Simulation summary

crystal, symmetry, method, softest optical mode frequency at q = 0 (negative if unstable) [cm^-1]
PdRuF6, R-3, DFT-PBEsol, 131.9